DFT results

We ran r²SCAN+rVV10 on the W(110)/ZnAl2O4(001) (spinel type) interface (remark: this method failed a lab check: a work of adhesion's change between two substrates) and found that its work of separation is 1.22 J/m2, its work of adhesion (limited to the metal's work of cohesion) is 1.22 J/m2 and its equilibrium contact angle is 134 degrees.